Simulation summary

r2SCAN-D4/SMD//B3LYP-D4 predicts that the aqueous cleavage of the Hf-N bond of HfF3-NH2 (a cluster model of the oxidised surface of a nitride of Hf) by H3PO4 (3 further explicit waters, etchant at 1 mol/L, a path on which the metal first binds the new group) (remark: this method missed its lab check; the metal has fewer neighbors than in many solids, so may react far more easily than its film; the metal may hold too few waters; ωB97M-V's barriers on metals are below measured ones) has a maximum Gibbs energy rise from the reactants or any minimum to a later transition state at 25 °C of 49.5 kJ/mol and a base-10 logarithm of the per-bond Eyring rate in s⁻¹ at 25 °C and an etchant concentration of 1 mol L⁻¹ of 4.1.
LAK ΔSCF on r2SCAN geometries gives a Zn atom (neighbours O at 1.91, 1.94 and 2.03 Å; H at 1.65 Å; nearest metal Zn at 2.86 Å; 1.65 Å from the defect) at interstitial H (charge -1; as H on metal; nearest metals Zn at 1.7 Å, Zn at 1.7 Å, Zn at 2.1 Å, Zn at 2.6 Å and In at 3.1 Å) in amorphous indium zinc oxide with an atomic In:Zn ratio of 1:5 (remark: not checked against measurements; a learned potential made the glass; usually not the lowest form at this charge; without the cell's charged background, about 0.2 eV higher per unit of positive charge) a Zn 2p XPS binding energy shift vs. the mean over Zn atoms in the defect-free film of -0.13 eV.